First-principles data

Ca3Zn2Ge2 (C2/m); r2SCAN; absorption of a small sphere in water (400 to 700 nm): 17 μm²/μm³; absorption of a small sphere in water (700 to 1350 nm): 7.0 μm²/μm³
LaIr$_2$In$_7$ (I4/mmm); r2SCAN; energy of formation: -0.43 eV/atom
RhSeBr (C2/m); r2SCAN+rVV10; field gradient Vzz (Rh): -2.40 ×10²¹ V/m²; field gradient's asymmetry (Rh): 0.85; field gradient Vzz (Se): -10.1 ×10²¹ V/m²; field gradient's asymmetry (Se): 0.68; field gradient Vzz (Br): 10.5 ×10²¹ V/m²; field gradient's asymmetry (Br): 0.48
V$_6$WGe (Pm$\bar{3}$); r2SCAN; permittivity at 633 nm (ε1): -4.4; permittivity at 633 nm (ε2): 30